DFT results

According to GW (G0W0 from LDA), tin(IV) bromide (space group No. 215) has a calculated min. direct gap of 3.934 eV.

At the PBE+SOC level, HfNi₂Si₂ (space group No. 139) shows a N(E) within ~0.2 eV of EF of 0.536 states/eV per atom.